ZnLiRbCl4 (P2_1/m) by r2SCAN+rVV10 shifted to the HSE06 gap => refractive index at long wavelengths 1.67, electronic permittivity 2.80, refractive index at 589 nm 1.69, birefringence at long wavelengths 0.024, birefringence at 589 nm 0.025, Abbe number 48
Pt2NaSe3 (P6_3mc) by r2SCAN shifted to the HSE06 gap => refractive index at long wavelengths 3.23, electronic permittivity 10.5, refractive index at 589 nm 3.81, birefringence at long wavelengths 0.739, birefringence at 589 nm 1.648, onset of direct absorption at 1 per μm 1.80 eV
C3H4N4Na2O7 (C2/c) by r2SCAN+rVV10 shifted to the HSE06 gap => refractive index at long wavelengths 1.85, electronic permittivity 3.44, refractive index at 589 nm 2.04, birefringence at long wavelengths 0.593, birefringence at 589 nm 0.888, Abbe number 3.4
Na3Ba2NpO6 (C2/m) by r2SCAN shifted to the HSE06 gap => refractive index at long wavelengths 1.82, electronic permittivity 3.30, refractive index at 589 nm 1.85, birefringence at long wavelengths 0.084, birefringence at 589 nm 0.094, Abbe number 28
CaLiAs (Pnma) by r2SCAN shifted to the HSE06 gap => refractive index at long wavelengths 2.78, electronic permittivity 7.72, refractive index at 589 nm 3.19, birefringence at long wavelengths 0.035, birefringence at 589 nm 0.056, onset of direct absorption at 1 per μm 2.37 eV
Np2YRb3Se6 (C2/m) by r2SCAN+rVV10 shifted to the HSE06 gap => refractive index at long wavelengths 2.32, electronic permittivity 5.37, refractive index at 589 nm 2.70, birefringence at long wavelengths 0.277, birefringence at 589 nm 0.744, onset of direct absorption at 1 per μm 1.94 eV
BiCl3 (bismuth(III) chloride) (P-31m) by r2SCAN shifted to the HSE06 gap+SOC => refractive index at long wavelengths 2.13, electronic permittivity 4.53, refractive index at 589 nm 2.26, birefringence at long wavelengths 0.074, birefringence at 589 nm 0.091, Abbe number 11
PdLa2CaO6 (P2_1/c) by r2SCAN shifted to the HSE06 gap => refractive index at long wavelengths 2.21, electronic permittivity 4.88, refractive index at 589 nm 2.29, birefringence at long wavelengths 0.032, birefringence at 589 nm 0.035, Abbe number 20
HoPmNa2Se4 (P2/m) by r2SCAN+rVV10 shifted to the HSE06 gap => refractive index at long wavelengths 2.39, electronic permittivity 5.70, refractive index at 589 nm 2.56, birefringence at long wavelengths 0.140, birefringence at 589 nm 0.192, onset of direct absorption at 1 per μm 3.36 eV
PuCe3K4Se8 (R-3m) by r2SCAN+rVV10 shifted to the HSE06 gap => refractive index at long wavelengths 2.08, electronic permittivity 4.34, refractive index at 589 nm 2.15, birefringence at long wavelengths 0.133, birefringence at 589 nm 0.162, onset of direct absorption at 1 per μm 2.69 eV
TlPtS2O8 (C2/m) by r2SCAN shifted to the HSE06 gap => refractive index at long wavelengths 1.85, electronic permittivity 3.42, refractive index at 589 nm 1.91, birefringence at long wavelengths 0.062, birefringence at 589 nm 0.049, Abbe number 14
C18H15NO3 (P-1) by r2SCAN+rVV10 shifted to the HSE06 gap => refractive index at long wavelengths 1.84, electronic permittivity 3.38, refractive index at 589 nm 1.92, birefringence at long wavelengths 0.489, birefringence at 589 nm 0.592, Abbe number 13